- p(2×1)-O/Mo(110) (0.5 ML, threefold hollow), C atom (in C12H10Co2O6; bonded to O and Co; one of 5 alike) of reacted dicobalt hexacarbonyl tert-butylacetylene (rearranged), surface concentration Γ = 0.55 nm⁻²: r2SCAN on r2SCAN+rVV10 geometries (remark: other products may be lower) C Bader charge (ground state) 1.00 e, q_Bader(C) with the core hole (hole charge included) 0.37 e, Bader electrons gained by the adsorbate upon core-hole creation (overestimates the charge transfer) 0.82, highest minus lowest initial-state C 1s core-level shift (CLS) among like atoms 0.46 eV
- α-cristobalite SiO2(101) with 4.9 single silanols per nm², C atom (in C5H5MgO3; bonded to H, O and 2 C; one of 2 alike) of the adsorbed product of the step O-Mg(C5H5)* + O3 → O-Mg(C5H5O3)* (earlier: MgCp2 binds at O-H and loses Cp as CpH), coverage 0.61 per nm²: r2SCAN on r2SCAN+rVV10 geometries (remark: the product may have lower forms) C Bader charge (ground state) 0.40 e, q_Bader(C) with the core hole (hole charge included) -0.60 e, Bader electrons gained by the adsorbate upon core-hole creation (overestimates the charge transfer) 0.07, highest minus lowest initial-state C 1s core-level shift (CLS) among like atoms 0.07 eV
- TiN in Fm-3m, #225, C_i center, most stable, C replaces an N atom and kicks it out, 1 N around C, host N displaced off lattice sites: r2SCAN net Bader charge of carbon -0.81 e, Bader atomic volume of carbon 9.6 Å³
- pristine Co(0001), C atom (in C5MoO5; bonded to O and Mo, and to 3 Co of the surface) of the adsorbed product of the step Mo(CO)6 → Mo(CO)5* + CO*, surface concentration Γ = 1.19 nm⁻²: r2SCAN on r2SCAN+rVV10 geometries (remark: the product may have lower forms) C Bader charge (ground state) 0.41 e, q_Bader(C) with the core hole (hole charge included) -0.25 e, site-resolved C spin moment in the electronic ground state -0.07 Bohr magnetons, C atomic spin moment (core-hole state) -0.16 Bohr magnetons, Bader electrons gained by the adsorbate upon core-hole creation (overestimates the charge transfer) 1.08
- (2×1)-reconstructed Ge(100) surface with one Ge–OH and one Ge–H per dimer, all Ge–OH on the same side of the row, C atom (in CHO; bonded to H and O, and to O of the surface) of reacted CO (turned into CHO2 (with OH from the slab, on Ge)), surface concentration Γ = 0.78 nm⁻²: r2SCAN on r2SCAN+rVV10 geometries (remark: other products may be lower) C Bader charge (ground state) 1.62 e
- pristine Cu(111), C atom (bonded to 3 H and O; one of 2 alike) of intact adsorbed SiMe2(OMe)2, surface concentration Γ = 1.14 nm⁻²: r2SCAN on r2SCAN+rVV10 geometries C Bader charge (ground state) 0.43 e
- bare Ru(0001), C atom (bonded to H, 2 C and Co; C-C 1.42 to 1.43 Å, C-Co 2.09 Å; one of 5 alike) of intact adsorbed CoCp2, coverage 0.99 per nm²: r2SCAN on r2SCAN+rVV10 geometries (remark: may be in another magnetic state; a charge-transfer final state, so the main line may lie higher) q_Bader(C) with the core hole (hole charge included) -1.25 e, Bader electrons gained by the adsorbate upon core-hole creation (overestimates the charge transfer) 0.92
- ZrO2(001) (monoclinic, hydroxylated, bridging OH at 7.5 nm⁻²), C atom (in C6H18N3Zr; bonded to 3 H and N; one of 6 alike) of the adsorbed product of the step O-H* + Zr(NMe2)4 → O-Zr(NMe2)3* + HNMe2, surface concentration Γ = 0.93 nm⁻²: r2SCAN on r2SCAN+rVV10 geometries (remark: the product may have lower forms) C Bader charge (ground state) 0.43 e, q_Bader(C) with the core hole (hole charge included) -0.73 e, Bader electrons gained by the adsorbate upon core-hole creation (overestimates the charge transfer) 0.12, highest minus lowest initial-state C 1s core-level shift (CLS) among like atoms 0.48 eV
- clean (0001) surface of β-Si3N4, C atom (in C3H7O; bonded to 3 H and C; C-C 1.51 Å) of reacted iPrOH (split into C3H7O (on Si) and H (on N)), surface concentration Γ = 0.67 nm⁻²: r2SCAN on r2SCAN+rVV10 geometries (remark: the surface is metastable, as it has a lower form; other products may be lower) C Bader charge (ground state) 0.02 e, q_Bader(C) with the core hole (hole charge included) -1.10 e, Bader electrons gained by the adsorbate upon core-hole creation (overestimates the charge transfer) 0.09
- bare (-111) surface of monoclinic HfO2, C atom (in C9H17N2Zr; bonded to 3 H and N; 1.6 Å above the adsorbate-free surface's top heavy atom) of the adsorbed product of the step ZrCp(NMe2)3 → Zr(C5H5)(NMe2)2* + NMe2*, surface concentration Γ = 0.76 nm⁻²: r2SCAN on r2SCAN+rVV10 geometries (remark: the product may have lower forms) C Bader charge (ground state) 0.23 e, q_Bader(C) with the core hole (hole charge included) -0.84 e, Bader electrons gained by the adsorbate upon core-hole creation (overestimates the charge transfer) 0.19
- bare, unpassivated (001) surface of the C54 polymorph of TiSi2, C atom (bonded to 3 H and O) of intact adsorbed SiMe3(OMe), surface concentration Γ = 0.64 nm⁻²: r2SCAN on r2SCAN+rVV10 geometries (remark: the thin slab distorts; the surface is metastable, as it has a lower form; at best metastable, as a reacted form is lower; a bond of the surface opens) C Bader charge (ground state) 0.39 e, q_Bader(C) with the core hole (hole charge included) -0.66 e, Bader electrons gained by the adsorbate upon core-hole creation (overestimates the charge transfer) 0.43
- bare amorphous Al2O3 substrate, C atom (in CH3; bonded to 3 H, and to Al of the surface) of reacted GaMe3 (split into C2H6Ga (on O) and CH3 (on Al)), surface concentration Γ = 0.90 nm⁻²: r2SCAN on r2SCAN+rVV10 geometries (remark: one small patch, and a learned potential made the glass; other products may be lower) C Bader charge (ground state) -0.67 e, q_Bader(C) with the core hole (hole charge included) -1.35 e, Bader electrons gained by the adsorbate upon core-hole creation (overestimates the charge transfer) 0.18
- hydroxylated hexagonal La2O3(0001), with 10.0 OH per nm², C atom (in C4H13N2OZr; bonded to 3 H and N; one of 4 alike) of the adsorbed product of the step O-Zr(NMe2)3* + H2O → O-Zr(NMe2)2(OH)* + HNMe2 (earlier: Zr(NMe2)4 binds at O-H and loses NMe2 as HNMe2), coverage 0.83 per nm²: r2SCAN on r2SCAN+rVV10 geometries (remark: one of several forms of this termination; the surface is metastable, as it has a lower form; the product may have lower forms; a little less sure, as it converged slowly) q_Bader(C) with the core hole (hole charge included) -0.74 e, Bader electrons gained by the adsorbate upon core-hole creation (overestimates the charge transfer) 0.14
- Si2N2O in Cmc21, #36, (C_N–C_N) defect complex, charge +2, atom: C with 1 C at 1.42 Å and 2 Si at 1.75 to 1.86 Å, part of the defect: r2SCAN net Bader charge on C in the ground state -1.25 e
- bare Re(0001), C atom (in C3H9Si; bonded to 3 H and Si, and to Re of the surface) of the adsorbed product of the step SiMe3(NMe2) → SiMe3* + NMe2*, coverage 0.95 per nm²: r2SCAN on r2SCAN+rVV10 geometries (remark: the product may have lower forms) C Bader charge (ground state) -0.77 e, q_Bader(C) with the core hole (hole charge included) -1.38 e, Bader electrons gained by the adsorbate upon core-hole creation (overestimates the charge transfer) 0.59
- bare In0.5Ga0.5As (110) substrate, C atom (bonded to H and 2 C; one of 3 alike) of intact adsorbed pyridine, surface concentration Γ = 0.69 nm⁻²: r2SCAN on r2SCAN+rVV10 geometries (remark: the alloy is an ordered stand-in; less sure, as electrons probably drifted into a level that the hole pulls down) q_Bader(C) with the core hole (hole charge included) -1.23 e, Bader electrons gained by the adsorbate upon core-hole creation (overestimates the charge transfer) 0.36
- 4H-SiC, (F_C–Ge_Si) defect complex, 4H polytype, charge +3, on the C site with 4 Si at 1.88 to 1.90 Å and the Si site with 4 C at 1.89 to 1.90 Å, atom: C with 3 Si at 1.88 to 1.93 Å and 1 Ge at 1.89 Å, 1.9 Å from the defect: r2SCAN net Bader charge on C in the ground state -2.37 e, Bader charge difference Δq of C (defective minus pristine crystal) 0.40 e
- clean (010) face of orthorhombic NiSi (Pnma, shortest axis b), C atom (bonded to 3 H and C; one of 4 alike) of intact adsorbed Si(OEt)4, surface concentration Γ = 0.44 nm⁻²: r2SCAN on r2SCAN+rVV10 geometries (remark: the thin slab distorts; the surface is metastable, as it has a lower form) C Bader charge (ground state) 0.05 e, q_Bader(C) with the core hole (hole charge included) -1.12 e, Bader electrons gained by the adsorbate upon core-hole creation (overestimates the charge transfer) 0.27, highest minus lowest initial-state C 1s core-level shift (CLS) among like atoms 0.51 eV
- hydroxylated (111) surface of bixbyite-type In2O3 with a bridging OH coverage of 3.4 nm⁻², C atom (in C4H10Ga; bonded to 2 H, C and Ga; C-C 1.53 Å, C-Ga 1.97 Å) of the adsorbed product of the step O-H* + GaEt3 → O-GaEt2* + C2H6, surface concentration Γ = 0.56 nm⁻²: r2SCAN on r2SCAN+rVV10 geometries (remark: the product may have lower forms) C Bader charge (ground state) -0.40 e, q_Bader(C) with the core hole (hole charge included) -1.17 e, Bader electrons gained by the adsorbate upon core-hole creation (overestimates the charge transfer) 0.15
- bare Cu2O(111), C atom (in C8H21N2Si; bonded to 3 H and C; one of 4 alike) of reacted SiH2(NEt2)2 (split into C8H21N2Si (on Cu and O) and H (on Cu)), coverage 0.81 per nm²: r2SCAN on r2SCAN+rVV10 geometries (remark: another termination may be more stable; the surface is metastable, as it has a lower form; includes a rearrangement of the slab; other products may be lower) C Bader charge (ground state) 0.00 e, q_Bader(C) with the core hole (hole charge included) -1.10 e, Bader electrons gained by the adsorbate upon core-hole creation (overestimates the charge transfer) 0.14, highest minus lowest initial-state C 1s core-level shift (CLS) among like atoms 0.31 eV
- structurally distorted (100)-oriented cubic TaN with a bare surface, C atom (bonded to 3 H and C; one of 6 alike) of intact adsorbed SiH2(NHtBu)2, surface concentration Γ = 0.65 nm⁻²: r2SCAN on r2SCAN+rVV10 geometries (remark: the thin slab distorts; the surface is metastable, as it has a lower form) C Bader charge (ground state) -0.01 e, highest minus lowest initial-state C 1s core-level shift (CLS) among like atoms 0.28 eV
- pristine Pd(111), C atom (in C6H18N3Si; bonded to 3 H and N; 4.7 Å above the adsorbate-free surface's top heavy atom; one of 5 alike) of reacted SiH(NMe2)3 (split into C6H18N3Si (on Pd) and H (on Pd)), surface concentration Γ = 0.95 nm⁻²: r2SCAN on r2SCAN+rVV10 geometries (remark: other products may be lower) C Bader charge (ground state) 0.39 e, highest minus lowest initial-state C 1s core-level shift (CLS) among like atoms 0.12 eV
- NbSi2 in P6222, #180, migration of the carbon interstitial, highest saddle point for diffusion in the (001) plane, C coordinated by 2 Si and 1 Nb: r2SCAN net Bader charge of carbon -2.25 e, Bader atomic volume of carbon 12.0 Å³